Within PET-OMat-S (machine-learned potential), Hf₂Pd₃Ag (P4mm, no. 99) is found to have a ΔHf of -0.67 eV/atom.
Within optB88-vdW, Mo6SnPt (Pm-3) is found to have a ΔHf of 0.02 eV/atom.
WTa₂Al (P4₂/mmc, no. 131) was studied in r2SCAN meta-GGA, where its ΔHf equals -0.13 eV/atom.
Within r2SCAN meta-GGA, dizinc stannate (Zn₂SnO₄) (Imma, no. 74) is found to have a ΔHf of -1.58 eV/atom.